Simulation summary

Q: What does LDA give for NbTa [P4/mmm]?
A: The formation enthalpy is 0.17 eV atom⁻¹.

Task: estimate the PET-OMat-S (machine-learned potential) result for trigonal Al₃Ga₂ScN₆ [P3m1, no. 156].
Answer: formation enthalpy -1.14 eV atom⁻¹

Q: What does PBE give for monoclinic AlCo₂CuO₄ [C2/m, no. 12]?
A: The formation enthalpy is -1.01 eV atom⁻¹.

Task: estimate the PBE+D3(BJ) result for Tl2Ga2Se3Te [P3m1].
Answer: formation enthalpy -0.28 eV atom⁻¹

Q: What does PBEsol give for Al8As7Sb [Pmm2]?
A: The formation enthalpy is -0.38 eV atom⁻¹.

Q: What does r2SCAN+rVV10 give for orthorhombic AgRu₃ [Immm, no. 71] (remark: doubtful: it includes the strain energy of another functional's geometry)?
A: The formation enthalpy is 0.60 eV atom⁻¹.

Task: estimate the PBE result for orthorhombic Sn₄AlCr₂Ti₄ [Immm, no. 71].
Answer: formation enthalpy -0.09 eV atom⁻¹

Q: What does r2SCAN give for cubic AlKNa₂F₆ [Fm3̄m, no. 225] (remark: doubtful: it includes the strain energy of another functional's geometry)?
A: The formation enthalpy is -3.21 eV atom⁻¹.

Q: What does PBEsol give for orthorhombic CdSO₄ [Cmcm, no. 63]?
A: The formation enthalpy is -1.45 eV atom⁻¹.
Experimentally, CdSO4 (orthorhombic, Pmn21) has a formation enthalpy of -933 kJ/mol (298 K).

Task: estimate the PBE+D4 result for orthorhombic GaCuO₂ [Cmmm, no. 65] (relaxed from Cmmm structure 1) (remark: doubtful: it includes the strain energy of another functional's geometry).
Answer: formation enthalpy -1.09 eV atom⁻¹

Task: estimate the LDA result for tetragonal CuSbF₂Cl₂ [P4mm, no. 99].
Answer: formation enthalpy -1.30 eV atom⁻¹

Task: estimate the r2SCAN result for monoclinic MoTi₃Si₄ [Pm, no. 6].
Answer: formation enthalpy -0.66 eV atom⁻¹

Task: estimate the PET-OMat-S (machine-learned potential) result for AgCu3As4S4 [Pm].
Answer: formation enthalpy -0.14 eV atom⁻¹

Q: What does PBE give for rhombohedral Al₂YLaO₆ [R32, no. 155]?
A: The formation enthalpy is -3.24 eV atom⁻¹.

Q: What does MACE-MPA-0+D3(BJ) (machine-learned potential) give for Al3B5N8 [Amm2]?
A: The formation enthalpy is -1.00 eV atom⁻¹.

Task: estimate the PBE result for MnFe2Co9 [P4/mmm].
Answer: formation enthalpy 0.04 eV atom⁻¹

Q: What does SevenNet-0 (machine-learned potential) give for monoclinic La₄PO₄Cl [C2/m, no. 12]?
A: The formation enthalpy is -2.98 eV atom⁻¹.

Task: estimate the PBEsol result for monoclinic Al₈Ni₂PtRu [C2, no. 5] (remark: doubtful: it includes the strain energy of another functional's geometry).
Answer: formation enthalpy -0.50 eV atom⁻¹

Q: What does WC give for W2MoO9 [Cmmm]?
A: The formation enthalpy is -2.19 eV atom⁻¹.

Q: What does PBE give for Ru3Al [Immm]?
A: The formation enthalpy is -0.14 eV atom⁻¹.

Task: estimate the r2SCAN result for rhombohedral GeSi₂N₄ [R3m, no. 160] (remark: doubtful: it includes the strain energy of another functional's geometry).
Answer: formation enthalpy -0.71 eV atom⁻¹

Task: estimate the LDA result for rhombohedral Zn₅Cd₂S₆Se [R3m, no. 160].
Answer: formation enthalpy -0.80 eV atom⁻¹

Q: What does SevenNet-l3i5 (machine-learned potential) give for A15 Nb3Ga [Pm-3n]?
A: The formation enthalpy is -0.17 eV atom⁻¹.

Q: What does PBE give for tetragonal TaRuCa₂O₆ [I4/m, no. 87]?
A: The formation enthalpy is -2.43 eV atom⁻¹.

Q: What does r2SCAN give for rhombohedral InAlGa₂O₆ [R3, no. 146] (remark: doubtful: it includes the strain energy of another functional's geometry)?
A: The formation enthalpy is -2.26 eV atom⁻¹.

Task: estimate the PET-OMAD-S (machine-learned potential) result for tetragonal MgCaSi [P4/nmm, no. 129].
Answer: formation enthalpy -0.44 eV atom⁻¹

Q: What does PBE give for tetragonal Ga₂MgSe₄ [I4̄2m, no. 121]?
A: The formation enthalpy is -0.77 eV atom⁻¹.

Task: estimate the SevenNet-0 (machine-learned potential) result for monoclinic CuMgO₂ [Pm, no. 6].
Answer: formation enthalpy -1.49 eV atom⁻¹

Q: What does PBE give for orthorhombic WTiO₅ [Pmn2₁, no. 31]?
A: The formation enthalpy is -2.46 eV atom⁻¹.

Q: What does PBE give for orthorhombic W₂TaSi₆ [C222, no. 21]?
A: The formation enthalpy is -0.33 eV atom⁻¹.

Task: estimate the PBEsol result for Ta2RuN3 [P3].
Answer: formation enthalpy -0.75 eV atom⁻¹

Task: estimate the rev-vdW-DF2 result for orthorhombic In₂TeO₃ [Pma2, no. 28].
Answer: formation enthalpy -0.95 eV atom⁻¹